SiO2(0001) (α-quartz, 9.7 geminal SiOH/nm²), etch step (*O)2Si(OH)2 + H2O(g) → (*O)Si(OH)3 + *OH (H2O breaking the Si-O back bond, with a neighbouring group of the surface as the proton's relay), 1.44 nm² surface cell by r2SCAN+rVV10 (remark: charges from the smooth valence density) → Bader charge of the reacting Si atom at the transition state 3.24 e